Computed values

Formula; Space group; System; Theory; Remark; E_f [eV]
HfWRuC; P-6m2; neutral W vacancy, 32-atom cell, from the pure elements; vdW-DF-C09; doubtful: it includes the strain energy of another functional's geometry; 4.02
Ga₄B₃P₇; Cm; neutral P vacancy defect (site 6 of 7), 42-atom simulation cell, with respect to the elemental phases; PET-OMat-S (machine-learned potential); -; 2.39
Pb₂Cd₆Se₅Te₃; P1; neutral Se antisite on the Pb site (next to 4 Se and 1 Te), 32-atom simulation cell, with respect to the elemental phases; r2SCAN+SOC; doubtful: it includes the strain energy of another functional's geometry; 1.45
Y2GeCl2; R-3m; neutral Cl vacancy, 35-atom cell, from the pure elements; r2SCAN+D3(BJ)-ATM; -; 4.71
Y₃ScIn₄N₈; Cm; neutral O in an interstitial position, 32-atom simulation cell, with respect to the elemental phases; DFT-HSE06; doubtful: it includes the strain energy of another functional's geometry; 0.04
Be12Nb; I4/mmm; neutral Be vacancy (10-fold site), 52-atom cell, Nb-rich; DFT-r2SCAN; -; 1.76
Cd₃HgZn₄S₈; Pm; neutral Cd vacancy defect (site 1 of 3), 32-atom simulation cell, with respect to the elemental phases; SevenNet-l3i5+D3(BJ) (machine-learned potential); -; 3.15
Ti₂TaSn; P4₂/mmc; neutral Ti antisite on the Ta site, 32-atom simulation cell, with respect to the elemental phases; r2SCAN+SOC; -; -0.48
Fe₂Pt; Fd3̄m; neutral Fe vacancy defect, supercell of 24 atoms, under platinum-rich conditions; DFT-PBEsol; -; 0.80
In₃Al₄As₅Sb₂; Cm; neutral Al antisite on the Sb site (next to 3 Al and 1 In), 42-atom simulation cell, with respect to the elemental phases; r2SCAN+SOC; doubtful: it includes the strain energy of another functional's geometry; 2.49
La6CoZn2; P-62m; neutral La vacancy (14-fold site), 27-atom cell, from the pure elements; r2SCAN+rVV10; doubtful: it includes the strain energy of another functional's geometry; 1.56
inverse trirutile Cr₂WO₆; P4₂/mnm; neutral W antisite on the Cr site, 36-atom simulation cell, with respect to the elemental phases; DFT-r2SCAN; not the ground state; 1.82
InGa₆AlSb₈; P1; neutral In antisite on the Ga site (site 6 of 6), 32-atom simulation cell, with respect to the elemental phases; WC; doubtful: it includes the strain energy of another functional's geometry; 0.16
YSc₆InN₈; R3m; neutral N vacancy defect (site 6 of 8), 48-atom simulation cell, with respect to the elemental phases; DFT-r2SCAN; -; 2.18
MgCrF₆; P312; neutral Cr self-interstitial, 24-atom simulation cell, with respect to the elemental phases; DFT-r2SCAN; doubtful; -6.60
Ti₃CuGa₃; C2/m; neutral Ti vacancy defect (next to 3 Cu, 6 Ga and 4 Ti), 42-atom simulation cell, with respect to the elemental phases; r2SCAN+SOC; doubtful: it includes the strain energy of another functional's geometry; 2.18
Ta₂Sn₃SSe₉; P1; neutral Se vacancy defect (site 5 of 9), 30-atom simulation cell, with respect to the elemental phases; DFT-r2SCAN; doubtful: it includes the strain energy of another functional's geometry; 1.49
V₂MnBr₆; C2/m; neutral Mn antisite on the vanadium site, 27-atom simulation cell, with respect to the elemental phases; DFT (LDA); "not the ground state; doubtful: it includes the strain energy of another functional's geometry"; 0.51
Nb₈Pd; I4/mmm; neutral Pd antisite on the Nb site (8-fold site), supercell of 27 atoms, under palladium-rich conditions; DFT-HSE06; doubtful: it includes the strain energy of another functional's geometry; -0.25
La₈SiBi₅; I4̄; neutral Si antisite on the Bi site (site 2 of 2), 28-atom simulation cell, with respect to the elemental phases; r2SCAN+D3(BJ)-ATM; doubtful: it includes the strain energy of another functional's geometry; 0.95
Hf₂ZrSn₂Se₁₀; P1̄; neutral Zr antisite on the Hf site, 30-atom simulation cell, with respect to the elemental phases; DFT (LDA); doubtful: it includes the strain energy of another functional's geometry; -0.08
SrCaMnO₄; I4mm; neutral Ca antisite on the Mn site, 28-atom simulation cell, with respect to the elemental phases; r2SCAN+rVV10; -; 4.34
Ti₂Sn₂SSe₇; P1; neutral Sn vacancy defect (next to 6 Se), 36-atom simulation cell, with respect to the elemental phases; PET-OMat-S (machine-learned potential); doubtful: it includes the strain energy of another functional's geometry; 1.99
TiTaNbIr; F4̄3m; neutral Ta vacancy defect, 32-atom simulation cell, with respect to the elemental phases; DFT-PBEsol; -; 3.29
Ba₄CaF₁₀; I4/m; neutral Ba vacancy defect, 30-atom simulation cell, with respect to the elemental phases; DFT-r2SCAN; -; 13.95
NbFe2; Fd-3m; neutral Nb vacancy, 24-atom cell, Fe-rich; BEEF-vdW; doubtful: it includes the strain energy of another functional's geometry; 2.50
SrCa₂LaNi; P4/mmm; neutral Ca vacancy defect, 30-atom simulation cell, with respect to the elemental phases; PET-OMat-S (machine-learned potential); -; 0.90
Ba2PdAu3Ga4; P-4m2; neutral Pd-on-Ga antisite (site 1 of 3), 30-atom cell, from the pure elements; DFT-HSE06; doubtful: it includes the strain energy of another functional's geometry; 0.01
MnRh₂TeO₈; P2/m; neutral O vacancy defect (next to 1 Mn, 1 Rh and 1 Te), 24-atom simulation cell, with respect to the elemental phases; r2SCAN+rVV10; doubtful: it includes the strain energy of another functional's geometry; 2.58
TiRhCu₄; F4̄3m; neutral Ti vacancy defect, 24-atom simulation cell, with respect to the elemental phases; DFT-HSE06; doubtful: it includes the strain energy of another functional's geometry; 3.38
Ta₂Mo₂Se₅Te₃; P3m1; neutral Se vacancy defect (site 2 of 5), 36-atom simulation cell, with respect to the elemental phases; r2SCAN+rVV10; -; 3.42
CdHgZn2Se4; Pm; neutral Se vacancy (next to 1 Cd, 2 Hg and 1 Zn), 32-atom cell, from the pure elements; DFT-PBEsol; -; 1.24